{"compound": "gas-phase ion-pair formation e⁻ + SiH3(NsBu2) → SiH3⁻ + NsBu2⁺ (rearranged) + e⁻", "method": "r2SCAN-D4//ωB97X-D3(BJ)", "remark": "not checked against measurements", "thermochemical threshold energy at 0 K [eV]": 6.69}
{"compound": "the gas-phase dissociative electron attachment e⁻ + SbH2(tBu) → SbH(tBu) + H⁻", "method": "ωB97M-V//ωB97X-D3(BJ)", "remark": "not checked against measurements", "thermochemical threshold energy at 0 K [eV]": 2.04}
{"compound": "the gas-phase dissociative ionization e⁻ + Co(C2H4) → Co + C2H4⁺ + 2 e⁻", "method": "ωB97M-V//ωB97X-D3(BJ)", "remark": "not checked against measurements; unsure, as CCSD(T) disagrees; a ground state's spin is unsure; spin-contaminated", "thermochemical threshold energy at 0 K [eV]": 11.04}
{"compound": "gas-phase dissociative ionization e⁻ + SiMe2(tBu) → SiMe(tBu)⁺ + CH3 + 2 e⁻", "method": "B2GP-PLYP-D3(BJ)//ωB97X-D3(BJ)", "remark": "not checked against measurements", "thermochemical threshold energy at 0 K [eV]": 10.06}
{"compound": "gas-phase dissociative electron attachment e⁻ + TiCl3(OtBu) → TiCl3⁻ + OtBu", "method": "r2SCAN-D4//ωB97X-D3(BJ)", "remark": "not checked against measurements", "thermochemical threshold energy at 0 K [eV]": 2.53}
{"compound": "the gas-phase dissociative electron attachment e⁻ + GeMe3(NMe2) → GeMe3 + NMe2⁻", "method": "ωB97M-V//ωB97X-D3(BJ)", "remark": "not checked against measurements", "thermochemical threshold energy at 0 K [eV]": 2.76}
{"compound": "the gas-phase ion-pair formation e⁻ + AsH2(NMe2) → AsH2⁻ + NMe2⁺ + e⁻", "method": "r2SCAN-D4//ωB97X-D3(BJ)", "remark": "not checked against measurements; a ground state's spin is unsure; the ion is taken intact, though it has a lower isomer", "thermochemical threshold energy at 0 K [eV]": 9.47}
{"compound": "the gas-phase ion-pair formation e⁻ + SiOF(OH) → SiOF⁺ + OH⁻ + e⁻", "method": "PBE0-D3(BJ)//ωB97X-D3(BJ)", "remark": "not checked against measurements", "thermochemical threshold energy at 0 K [eV]": 13.79}
{"compound": "gas-phase dissociative electron attachment e⁻ + InMe2(hfac) → InMe(hfac) + CH3⁻", "system": "hfac: hexafluoroacetylacetonato", "method": "B2GP-PLYP-D3(BJ)//ωB97X-D3(BJ)", "remark": "not checked against measurements", "thermochemical threshold energy at 0 K [eV]": 2.81}
{"compound": "OH⁻ formation from gaseous SnF2(OH) by electron-induced ion-pair dissociation, leaving SnF2⁺", "method": "PBE0-D3(BJ)//ωB97X-D3(BJ)", "remark": "not checked against measurements", "thermochemical threshold energy at 0 K [eV]": 10.96}
{"compound": "the gas-phase dissociative ionization e⁻ + Co(CO)2(NO) → Co(CO)2 + NO⁺ + 2 e⁻", "method": "CCSD(T)//ωB97X-D3(BJ)", "remark": "not checked against measurements; some of this molecule's thresholds have a large triples correction", "thermochemical threshold energy at 0 K [eV]": 10.96}
{"compound": "the gas-phase dissociative electron attachment e⁻ + RuCl2(NH2) → RuCl(NH2)⁻ + Cl", "method": "B2GP-PLYP-D3(BJ)//ωB97X-D3(BJ)", "remark": "not checked against measurements", "thermochemical threshold energy at 0 K [eV]": 1.26}
{"compound": "dissociative electron attachment to gas-phase PdOCl yielding PdO⁻ + Cl", "method": "PBE0-D3(BJ)//ωB97X-D3(BJ)", "remark": "not checked against measurements", "thermochemical threshold energy at 0 K [eV]": 1.57}
{"compound": "gas-phase dissociative electron attachment e⁻ + AlMePh → AlPh + CH3⁻", "method": "ωB97M-V//ωB97X-D3(BJ)", "remark": "not checked against measurements", "thermochemical threshold energy at 0 K [eV]": 1.72}
{"compound": "dissociative electron attachment to gas-phase GeH(CF3) yielding Ge(CF3)⁻ + H", "method": "CCSD(T)//ωB97X-D3(BJ)", "remark": "not checked against measurements", "thermochemical threshold energy at 0 K [eV]": 1.15}
{"compound": "the gas-phase dissociative ionization e⁻ + MoF4Cl2 → MoF4Cl + Cl⁺ + 2 e⁻", "method": "r2SCAN-D4//ωB97X-D3(BJ)", "remark": "not checked against measurements", "thermochemical threshold energy at 0 K [eV]": 15.31}